Calculated properties

Within HSE06 (partly with r2SCAN force constants) + T-matrix and Boltzmann transport, Pd_Si in 3C-silicon carbide (+2 charge state, 1 × 10²⁰ defects per cm³, excluding phonon scattering by free carriers) (remark: the same calculation in r2SCAN missed its lab check on dopants that give free carriers; the defect's scattering is probably a little low; from a small supercell, whose images affect the defect strongly) is found to have an average phonon-defect relaxation rate 1/τ at 2 THz, force-constant change only of 0.12 ns⁻¹, an average phonon-defect relaxation rate 1/τ at 3 THz, force-constant change only of 0.67 ns⁻¹, an average phonon-defect relaxation rate 1/τ at 4 THz, force-constant change only of 2.4 ns⁻¹, an average phonon-defect relaxation rate 1/τ at 6 THz, force-constant change only of 23 ns⁻¹, an average phonon-defect relaxation rate 1/τ at 8 THz, force-constant change only of 140 ns⁻¹ and an average phonon-defect relaxation rate 1/τ at 12 THz, force-constant change only of 66 ns⁻¹.